MnNiSe$_2$O$_8$ (P-3m1), neutral Mn-on-Se antisite defect (MnSe), supercell of 36 atoms by PBEsol+SOC (remark: not the ground state; doubtful: the moment doesn't fit the electron count, so bands are partly filled on this k-mesh) => total spin moment per cell 20.86 Bohr magnetons, max. atomic spin moment m$_s$ 4.457 Bohr magnetons, max. abs. orbital moment on a single atom 0.188 Bohr magnetons
MnCo$_4$ (I4/m) by r2SCAN meta-GGA => a-axis length 5.551 Å, unit cell dimension c 3.716 Å, ρ 8.432 g cm⁻³, average nearest-neighbor distance 2.431 Å, min. internuclear distance 2.410 Å